Simulation summary

1. gaseous AlMe2(CH2tBu), name: dimethyl(neopentyl)aluminium: ωB97X-D3(BJ) shortest centre–ligand Al–C bond distance 1.958 Å, longest Al–C distance from the central atom to a ligand 1.963 Å, C-Al-C bond angle (min.) 117 deg, maximum C-Al-C angle 126 deg
2. gaseous Al(EtCp)Me⁺, singlet, cation of: (ethylcyclopentadienyl)(methyl)aluminium: ωB97X-D3(BJ) shortest centre–ligand Al–C bond distance 1.909 Å, longest Al–C distance from the central atom to a ligand 2.136 Å, C-Al-EtCp angle 180 degrees
3. gaseous AlMe2(OMe)⁺, doublet, cation of: methoxodimethylaluminium: ωB97X-D3(BJ) shortest centre–ligand Al–C bond distance 1.935 Å, longest Al–C distance from the central atom to a ligand 2.188 Å, r(Al-O) 1.616 Å, C–Al–C angle 105 deg, smallest C–Al–O valence angle 110 deg, largest carbon–aluminum–oxygen bond angle 146 deg
4. gaseous AlMe3(OH2), name: aquatrimethylaluminium: ωB97X-D3(BJ) shortest centre–ligand Al–C bond distance 1.964 Å, longest Al–C distance from the central atom to a ligand 1.976 Å, r(Al-O) 2.069 Å, C–Al–C angle 118 deg, smallest C–Al–O valence angle 96 deg, largest carbon–aluminum–oxygen bond angle 102 deg
5. gaseous AlMe2Et⁺, doublet, cation of: ethyldimethylaluminium: ωB97X-D3(BJ) shortest centre–ligand Al–C bond distance 1.915 Å, longest Al–C distance from the central atom to a ligand 2.246 Å, C-Al-C bond angle (min.) 106 deg, maximum C-Al-C angle 148 deg
6. gaseous AlMe3(AsH3)⁻, doublet, in loosely held pieces, anion of: (arsine)trimethylaluminium: ωB97X-D3(BJ) smallest Al–C separation 2.014 Å, r(Al-As) 3.405 Å
7. gaseous AlMe2(nPr): PBE0-D3(BJ) d$_{min}$(Al-C), central atom to ligand 1.958 Å, maximum Al-C distance between the central atom and its ligands 1.968 Å, intrinsic atomic orbital partial charge on the central aluminum 1.15 e, QTAIM charge on the central Al 2.29 e
8. gaseous AlMe2(vinyl)⁻, doublet, anion of: dimethyl(vinyl)aluminium: ωB97X-D3(BJ) (remark: the ion is at best metastable) shortest centre–ligand Al–C bond distance 2.002 Å, longest Al–C distance from the central atom to a ligand 2.011 Å, C-Al-C bond angle (min.) 110 deg, maximum C-Al-C angle 112 deg